First-principles data

F-terminated monoclinic HfO2(001) (7.6 bridging F/nm²), Cl atom (bonded to Al) of intact adsorbed AlCl3, coverage 0.95 per nm² by HSE06 ΔSCF on r²SCAN+rVV10 geometries (remark: its lab check passed, but had no case like this; one of several forms of this termination; the surface is metastable, as it has a lower form) => Cl 2p3/2 core-level binding energy (CLBE, from the surface's pre-adsorption vacuum level, aligned to one measured peak) 204.45 eV
hydroxylated α-Al2O3(0001) slab carrying 15.3 bridging OH groups per square nanometer of surface, Cl atom (in ClZr; bonded to Zr) of the adsorbed product of the step O-H* + (O)2ZrCl2* → (O)3ZrCl* + HCl (earlier: ZrCl4 binds at O-H and loses Cl as HCl, then the grafted group loses Cl as HCl to another O-H), coverage 0.73 per nm² by HSE06 ΔSCF on r²SCAN+rVV10 geometries (remark: its lab check passed, but had no case like this; the product may have lower forms) => Cl 2p3/2 core-level binding energy (CLBE, from the surface's pre-adsorption vacuum level, aligned to one measured peak) 202.89 eV